r2SCAN on r2SCAN+rVV10 geometries gives the reaction Si-Si + NH3 → Si-NH2 + H-Si of one molecule with one Si-Si bond in amorphous hydrogenated silicon-rich nitride (SiN:H) with 13 atomic percent hydrogen (simulation cell Si52N56H16) (one 2.37 Å Si–Si bond chosen for a low-energy product, attacked Si bonded to 3 N and 1 Si, leaving Si bonded to 3 N and 1 Si at 98°, 98° and 117° to the bond) (remark: not checked against measurements; the glass is a bond-switching model; other bonds change too) an energy of the molecule beside the bond before it reacts (relative to the free gas and the empty glass) of 1.48 eV.

r2SCAN predicts that a complex of B replacing Al and a native N interstitial in 2H-AlN (charge -1, Cs symmetry, local vibrational mode: the 3rd highest of 3, in a phonon gap) (remark: its lab check passed, but had no case like this) has a harmonic wavenumber of 598 cm-1 and a harmonic wavenumber (¹⁵N in place of ¹⁴N at the defect's N) of 596 cm-1.

r2SCAN+rVV10//rev-vdW-DF2 gives CO adsorbed on Al-terminated γ-TiAl(110) precovered with 17.5 Al per nm² (1.37 nm² cell) (remark: the same calculation in rev-vdW-DF2 missed its lab check on clean surfaces; the slab's lower magnetic state isn't used) an adsorption energy (negative if bound) of -0.71 eV and a change in adsorption energy from the clean surface (positive if weaker) of 0.99 eV.

rev-vdW-DF2//r2SCAN+rVV10 gives the reaction O-MoCl4* + MeOH → O-MoCl3(OMe)* + HCl (co-reactant's ligand exchange; following O-H* + MoCl5 → O-MoCl4* + HCl; the grafted Mo is bonded to one O of the surface) on OH-terminated α-cristobalite SiO2(101), 4.9 single SiOH/nm² (slab model with a 1.63 nm² lateral cell) (remark: r2SCAN+rVV10 missed its lab check on barriers; the path ends above the lowest product, and the step's own rise may be far lower; the saddle may be that of another motion) an overall barrier (largest rise from any state to a later one, desorption included) of 1.16 eV.

r2SCAN with half a core hole predicts that an O atom (of a hydroxyl; neighbours Zn at 1.98 Å (which has 4 O), Zn at 2.00 Å (4 O), Zn at 2.13 Å (4 O); H at 0.968 Å; 0.97 Å from the defect) at interstitial H (charge +1; as a hydroxyl; nearest metals Zn at 2.5 Å, Zn at 2.5 Å, Zn at 2.6 Å, Zn at 2.7 Å and Zn at 2.8 Å) in amorphous indium-zinc oxide (1:5 In:Zn) (remark: such values missed their lab check; a learned potential made the glass; includes a lasting rearrangement of the glass) has a shift of the onset of the O K-edge absorption (relative to the same atom without the defect) of 1.84 eV and a shift of the centroid of the O K-edge absorption (relative to the same atom without the defect) of 1.65 eV.

r2SCAN predicts that an O atom (bonded to 3 In; 3.68 Å from the defect) at interstitial H (charge +1; as a hydroxyl; nearest metals Zn at 2.4 Å, Zn at 2.5 Å, In at 2.6 Å, Ga at 2.6 Å and Ga at 2.8 Å) in amorphous phase of In-Ga-Zn-O with 4:1:1 cation stoichiometry (remark: not checked against measurements; a learned potential made the glass; without the cell's charged background, about 0.2 eV higher per unit of positive charge; with the core hole its sign may differ) has an initial-state O 1s binding-energy shift (relative to its element's mean in the defect-free film) of -0.66 eV and an initial-state O 1s binding-energy shift (relative to the same atom without the defect) of 0.15 eV.

CCSD(T)//ωB97X-D3(BJ) predicts that the gas-phase dissociative ionization e⁻ + BCl2(StBu) → BCl2⁺ + StBu + 2 e⁻ (remark: not checked against measurements) has a thermochemical threshold energy at 0 K of 11.75 eV.

optB88-vdW//rev-vdW-DF2 predicts that the reaction TaCl5* → TaCl4* + Cl* on Si-terminated TaSi2(10-12) precovered with 17.7 Ta per nm² (1.53 nm² cell) (remark: the same calculation in rev-vdW-DF2 missed its lab check on clean surfaces' barriers; the layer has a lower arrangement that the search missed; the surface itself rearranges) has an energy of the transition state relative to the gas-phase reactant of -5.80 eV and an energy of the transition state less that on the clean surface, both relative to the gas of -4.40 eV.

PBEsol on r2SCAN geometries predicts that vacancy-assisted Rh migration in hexagonal TaN [P-6m2] (occupying the Ta lattice site, associated with a missing Ta atom) (remark: not checked against measurements) has a solute-vacancy binding energy (positive if they attract) of 0.92 eV.

RPBE predicts that diffusion of the pair of substitutional Mg and a vacancy on Si sites along the (114)[1-10] symmetric tilt grain boundary in C11b MoSi2 (remark: not checked against measurements) has a migration barrier (along [1-10]) of 2.45 eV, a migration barrier (along [22-1]) of 4.61 eV and a migration barrier in the easiest direction minus the bulk's of 1.67 eV.

HSE06 gives near-interfacial In_i defect in an a-HfO2/a-In3GaZn2O8 stack (2.3 Å into the amorphous In3GaZn2O8 from interface 1, bonded to 5 O at charge +3, bonded to 1 In + 4 O at charge +1) (remark: one site in one model; shallow levels aren't counted; includes a wider rearrangement of the stack) a stable charge across the gap of amorphous In3GaZn2O8 of 3 e.

r2SCAN+rVV10 gives one H2 molecule in a-CaMgSi2O6 (at one cell's bottleneck, in a ring of 1 Mg, 4 Si and 5 O atoms, centred 1.88 Å from the nearest atom of the undisturbed glass, closest contact H to Mg 1.98 Å) (remark: not checked against measurements; a learned potential made the glass; bonds of the glass change; a lower path may be missing) a barrier to permeation (highest point of the easiest path through the glass, relative to the free gas) of 0.98 eV, a barrier to diffusion (highest point of the easiest path through the glass, relative to the lowest site) of 0.97 eV and a zero-point correction to the barrier to permeation of 0.22 eV.

HISS predicts that a complex of substitutional Au and substitutional B in diamond cubic Si [Fd-3m] (total magnetic moment 2 μB for q = 0 and 3 μB for q = -1) (remark: the spin is unsure; the pair isn't bound at some charges; such values missed their lab check) has a vertical emission energy if radiative (electron capture at charge 0) of 0.65 eV, a vertical photoionization energy (electron release from charge -1) of 0.87 eV, a vertical emission energy if radiative (hole capture at charge -1) of 0.55 eV and a vertical photoionization energy (hole release from charge 0) of 0.77 eV.

r2SCAN ΔSCF on r2SCAN+rVV10 geometries gives a Co atom (bonded to 3 C and N, and to 2 Ru of the surface) of intact adsorbed Co(CO)3(NO) on pristine ruthenium (0001) substrate (θ = 0.99 nm⁻²) (remark: not checked against measurements; partly dissociated, with a bond stretched by over 18%; less sure for a transition metal in a compound) a core-level Co 2p3/2 binding-energy shift (relative to Co bonded to N and 3 C in gaseous Co(CO)3(NO), after adding the adsorbate-free surface's work function) of -3.55 eV, an initial-state part of the Co 2p3/2 shift (relative to Co bonded to N and 3 C in gaseous Co(CO)3(NO), after adding the adsorbate-free surface's work function) of -0.72 eV and a final-state (screening) part of the Co 2p3/2 shift (relative to Co bonded to N and 3 C in gaseous Co(CO)3(NO), after adding the adsorbate-free surface's work function) of -2.83 eV.

DD-r2SCAN + one-dimensional multiphonon theory with HSE06 coupling gives Cl on C's site next to interstitial C in 4H-SiC [P63mc] (on the hexagonal site of C, net spin 0 μB at charge +1 and 1 μB at charge 0, in a metastable form at charge +1) (remark: it has rearranged away from the named sites; from an extrapolated curve; such values missed their lab check badly, and real capture can be far faster) a direct multiphonon capture cross-section at 300 K (electron capture at charge +1) of 1.1e-14 cm².

PBEsol on HSE06 geometries gives Ag replacing Ga in α-GaN (charge +1, spin 3/2, about C3v symmetry, nucleus: Ga with 4 N at 1.94 to 1.95 Å, 5.52 Å from the atom with the most spin, mean of 3 alike) (remark: the isotropic part lacks core polarization) an isotropic ⁶⁹Ga hyperfine coupling a of -4.02 MHz and an axial ⁶⁹Ga hyperfine coupling b (A∥ = a + 2b) of 0.18 MHz.

B3LYP-D4/C-PCM with no outer waters gives [Co(C2O4)2(H2O)2]⁻(aq) (octahedral, singlet, ligand bound by 4 carboxyl O; ligand, in any protonation state: oxalate) a shortest bond length from Co to the ligand's carboxyl O of 1.880 Å, a longest bond length from Co to the ligand's carboxyl O of 1.896 Å, a shortest bond length from Co to water of 1.958 Å and a longest bond length from Co to water of 1.963 Å.

r2SCAN gives an O atom (bonded to 1 In and 2 Ga; 3.42 Å from the defect) at an O vacancy (charge +2; the missing O was bonded to 1 In and 2 Ga; nearest metals Ga at 2.2 Å, Ga at 2.3 Å, In at 2.5 Å, Ga at 2.8 Å and Ga at 3.6 Å) in amorphous indium-gallium oxide (1:1 In:Ga) (remark: not checked against measurements; a learned potential made the glass; without the cell's charged background, about 0.2 eV higher per unit of positive charge; with the core hole its sign may differ) an initial-state O 1s binding-energy shift (relative to its element's mean in the defect-free film) of 0.66 eV and an initial-state O 1s binding-energy shift (relative to the same atom without the defect) of 0.52 eV.

r2SCAN predicts that Ar impurity in the Σ5 (001) twist GB of bcc Mo (0.99 nm² per solute atom) (remark: this method missed its lab check) has a segregation energy from a substitutional site in bulk Mo (negative if bound) (most stable site) of -1.91 eV.

rev-vdW-DF2 predicts that an ordered monolayer of the carboxylic acid C12H24O2 (R-COOH → RCOO* + ½ H2, R = undecyl) on pristine (111) facet of Ni (packing density 4.81 molecules/nm², 1 per supercell) has a number of gauche bonds in the tails of 0 per cell, a mean number of bonds to the surface of 2 per molecule and a mean bond length from the molecule's O to the surface's Ni of 1.94 Å.

PBEsol predicts that polar o-HfO2 with 6.25% of the cations replaced by Y and 1.56% of the O sites left vacant as compensation (in-plane cell vectors of the polar phase's (111) plane scaled by -2% biaxial strain, own orientation of lowest energy, one special quasi-random Hf30Y2O63 cell) (remark: not checked against measurements) has an energy relative to the polar Pca21 film of -0.7 meV per formula unit.

r2SCAN+rVV10 gives antipolar orthorhombic Pbca ZrO2 with an indium cation fraction of 6.25% and a compensating oxygen-vacancy concentration of 1.56% of O sites (in-plane cell vectors of the polar phase's (001) plane scaled by -2% biaxial strain, own orientation of lowest energy, one special quasi-random Zr30In2O63 cell) (remark: not checked against measurements) an energy relative to the polar Pca21 film of -42.4 meV per formula unit.

r2SCAN predicts that one F atom captured by the Si monovacancy in orthorhombic ZrSi2 [Cmcm] (most stable Si vacancy site, F with 2 Zr and 3 Si neighbors) (remark: rough, from a coarse k-mesh) has a relaxation volume of -1.2 Å³.

ωB97X-D3(BJ) gives the gas-phase abstraction V(N(CH3)2)4 + CH3 → V(CH3NCH2)(N(CH3)2)3 + CH4 a C-H distance (reacting bond in the first reactant) of 1.10 Å, a C-H Mayer bond order (reacting bond in the first reactant) of 0.94, a Hirshfeld charge on the V in the first reactant of 0.43 e and a Hirshfeld charge on the C at the reaction site in the first reactant of -0.07 e.